Calculated properties

orthorhombic Zn2BeO3 in Imm2, no. 44 by r2SCAN meta-GGA -> single-axis rms displacement u_rms (Zn, 298 K) 0.079 Å, single-axis rms displacement u_rms (Be, 298 K) 0.078 Å, single-axis rms displacement u_rms (O, 298 K) 0.074 Å
tetragonal lithium vanadyl silicate in P4/nmm, no. 129 by r²SCAN+U -> single-axis rms displacement u_rms (Li, 298 K) 0.151 Å, single-axis rms displacement u_rms (V, 298 K) 0.066 Å, single-axis rms displacement u_rms (Si, 298 K) 0.063 Å, single-axis rms displacement u_rms (O, 298 K) 0.092 Å
BaCaTe4 in P4/nbm by r²SCAN+rVV10 -> single-axis rms displacement u_rms (Ba, 298 K) 0.115 Å, single-axis rms displacement u_rms (Ca, 298 K) 0.120 Å, single-axis rms displacement u_rms (Te, 298 K) 0.119 Å
orthorhombic CaFeGaO4 in Cmcm, no. 63 by r²SCAN+U -> single-axis rms displacement u_rms (Ca, 298 K) 0.081 Å, single-axis rms displacement u_rms (Fe, 298 K) 0.081 Å, single-axis rms displacement u_rms (Ga, 298 K) 0.079 Å, single-axis rms displacement u_rms (O, 298 K) 0.089 Å